{"compound": "wurtzite aluminum nitride", "space_group": "P6_3mc", "system": "Y_Al-H_i pair, charge 0, spin 1/2, about Cs symmetry, nucleus: N with 4 Al at 1.89 to 1.93 Å and 1 H at 2.04 Å, 2.04 Å from the atom with the most spin, mean of 2 alike", "method": "HSE06", "remark": "this charge is never the stable one", "¹⁴N isotropic hyperfine coupling constant [MHz]": 16.2, "¹⁴N anisotropic hyperfine constant b (A∥ = a + 2b) [MHz]": 4.71, "quadrupolar coupling constant CQ for nitrogen-14 [MHz]": 0.31, "EFG asymmetry parameter η": 0.47, "spin-up minus spin-down electron count in the atom's Voronoi cell [electrons]": 0.086, "s-orbital spin population in the atom's PAW sphere [electrons]": 0.007}
{"compound": "boron nitride", "space_group": "F-43m", "system": "C_N-Mg_B pair, charge +1, spin 1/2, about C1 symmetry, nucleus: N with 4 B at 1.55 to 1.58 Å, 2.39 Å from the atom with the most spin", "method": "HSE06", "remark": "probably depends on the cell's size", "¹⁴N isotropic hyperfine coupling constant [MHz]": 4.39, "¹⁴N anisotropic hyperfine constant b (A∥ = a + 2b) [MHz]": 3.72, "quadrupolar coupling constant CQ for nitrogen-14 [MHz]": 0.47, "EFG asymmetry parameter η": 0.35, "spin-up minus spin-down electron count in the atom's Voronoi cell [electrons]": 0.058, "s-orbital spin population in the atom's PAW sphere [electrons]": 0.002}
{"compound": "alpha-gallium nitride", "system": "In_Ga-Li_Ga pair, charge 0, spin 1, about C1 symmetry, nucleus: N with 3 Ga at 1.94 to 1.95 Å and 1 Li at 2.24 Å, 3.55 Å from the atom with the most spin", "method": "r2SCAN on HSE06 geometries", "remark": "in a test radical the isotropic part was over 25% off the all-electron value", "¹⁴N isotropic hyperfine coupling constant [MHz]": 22.1, "¹⁴N anisotropic hyperfine constant b (A∥ = a + 2b) [MHz]": 15.1}